DFT results

- RuCoSi [Pm]: DFT-PBEsol density of states N(E) averaged over approximately EF ± 0.4 eV 0.912 states/eV per atom
- CuGe2Zn3O6 [P4mm, tetragonal], external pressure of 6 GPa: DFT-PBEsol (remark: doubtful) density of states N(E) averaged over approximately EF ± 0.4 eV 0.154 states/eV per atom
- NbMo3S7Se [P3m1], -1% biaxial strain in the (0001) plane: PBE+D3(BJ) density of states N(E) averaged over approximately EF ± 0.4 eV 0.189 states/eV per atom
- AlCo6P4 [P-6m2, hexagonal]: SCAN density of states N(E) averaged over approximately EF ± 0.4 eV 0.573 states/eV per atom
- Ti5SnN6 [C2/m, monoclinic]: DFT-r2SCAN density of states N(E) averaged over approximately EF ± 0.4 eV 0.453 states/eV per atom
- V3S4 [C2/m, monoclinic], AFM stacking of FM (010) layers: DFT-PBEsol density of states N(E) averaged over approximately EF ± 0.4 eV 0.577 states/eV per atom, maximum spin magnetic moment on a single atom 1.578 μB
- MgZn [P63/mmc, hexagonal]: DFT-r2SCAN density of states N(E) averaged over approximately EF ± 0.4 eV 0.290 states/eV per atom
- Ta2W2S5Se3 [Cm, monoclinic], +1.5% (100) biaxial strain: optB88-vdW density of states N(E) averaged over approximately EF ± 0.4 eV 0.398 states/eV per atom, energy relative to the unstrained structure 6.735 meV atom⁻¹, average in-plane normal stress (+ tensile, − compressive) 3.476 GPa